DFT results

r²SCAN+D3(BJ) gives a sheet of Janus SnSSe [P3m1] (2 layers) a cleavage energy of 0.30 J/m².
PBE+D3(BJ) gives a sheet of Bi₂SSeTe [R3m] (3-layer-thick film) a cleavage energy of 0.46 J/m².
PET-MAD-S 1.6+D3(BJ) (machine-learned potential) gives a 2D sheet of Bi$_3$SbS$_3$Te$_3$ [#6] (1 layer) a cleavage energy of 0.32 J/m².
r²SCAN+D3(BJ) gives a 2D sheet of InSbSeTe$_2$ [#160] (3 layers) a cleavage energy of 0.38 J/m².
PBE+D3(BJ) predicts that a sheet of GeSSe [P21/m] (1 layer) has a cleavage energy of 0.36 J/m².
vdW-DF-cx predicts that a 2D sheet of 2H-WSSe (3 layers) has a cleavage energy of 0.46 J/m².
r²SCAN+D3(BJ) gives a 2D sheet of In$_5$GaTe$_3$Se$_3$ [#8] (1 layer) a cleavage energy of 0.24 J/m².
PBE+D3(BJ) predicts that a 2D sheet of CuAl$_2$S$_4$ [#160] (1 layer) has a cleavage energy of 0.80 J/m².
DFT-LDA gives a 2D sheet of SO$_6$I$_2$ [#15] (2 layers) a cleavage energy of 0.33 J/m².
PET-OMAD-S+D3(BJ) (machine-learned potential) gives a 2D sheet of W$_2$Mo$_2$S$_7$Se [#6] (2 layers) a cleavage energy of 0.92 J/m².
PBE+D3(BJ) gives a sheet of HfTe2 [P-3m1] (1 layer) a cleavage energy of 0.52 J/m².
DFT-LDA gives a 2D sheet of graphite (C) [#194] (2 layers) a cleavage energy of 0.19 J/m².
PBE+D3(BJ) predicts that a sheet of TiSSe [P63mc] (2 layers) has a cleavage energy of 0.52 J/m².
r²SCAN+rVV10 predicts that a 2D sheet of beta-PbO [#57] (1 layer) has a cleavage energy of 0.36 J/m².
PBE+D3(BJ) gives a sheet of α-SnO [P4/nmm] (4 layers) a cleavage energy of 0.58 J/m².
PET-OMAD-S+D3(BJ) (machine-learned potential) gives a 2D sheet of HfSSe [#156] (2 layers) a cleavage energy of 0.70 J/m².
PBE+D3(BJ) gives a sheet of In6TeSSe4 [Cm] (2 layers) a cleavage energy of 0.55 J/m².
r²SCAN+rVV10 predicts that a 2D sheet of SnSb$_2$Te$_4$ [#166] (2 layers) has a cleavage energy of 0.34 J/m².
PBE+D3(BJ) gives a 2D sheet of HfTiS$_2$Se$_2$ [#6] (2 layers) a cleavage energy of 0.49 J/m².
DFT-LDA predicts that a 2D sheet of beta-GaS (4 layers) has a cleavage energy of 0.17 J/m².
MACE-MPA-0+D3(BJ) (machine-learned potential) predicts that a 2D sheet of ZrAsBr [#156] (1 layer) has a cleavage energy of 0.56 J/m².
rev-vdW-DF2 predicts that a sheet of PbSnO2 [P4mm] (2 layers) has a cleavage energy of 0.56 J/m².
vdW-DF-C09 gives a 2D sheet of YCl [#166] (1 layer) a cleavage energy of 0.37 J/m².
r²SCAN+D3(BJ)+SOC gives a 2D sheet of BiSc$_3$SeTe$_5$ [#8] (2 layers) (remark: doubtful: it includes the strain energy of another functional's geometry) a cleavage energy of 0.36 J/m².